Simulation summary

Formula  Symmetry  Case  Theory  Remark  Result
C  Fd-3m  Na on C's site, charge +1, 2 unpaired electrons  HSE06  its small supercell probably lowers the symmetry; rough, as its spin state depends on the k-points  on-site force constant of Na (softest direction) 16.2 eV/Å²; on-site force constant of Na (intermediate direction) 17.8 eV/Å²; on-site force constant of Na (stiffest direction) 17.9 eV/Å²
boron nitride (BN)  F-43m  Na<sub>B</sub> center, q = +1, 3 unpaired spins  PBEsol  its small supercell probably lowers the symmetry; from a small supercell, whose images affect the defect strongly  on-site force constant of Na (softest direction) 16.6 eV/Å²; on-site force constant of Na (intermediate direction) 17.2 eV/Å²; on-site force constant of Na (stiffest direction) 17.6 eV/Å²
3C-carborundum  -  Na<sub>i</sub> center, net charge +1 e  r2SCAN  -  on-site force constant of Na (in any direction) 26.9 eV/Å²